Crystal & System & Theory & Remark & Formation enthalpy [eV] \\
\hline
Bi2InSbTe6 & neutral Te vacancy (next to 4 Bi, 1 In and 1 Sb) in a sheet, 20-atom cell, from the pure elements & GGA-PBE & doubtful & 1.48 \\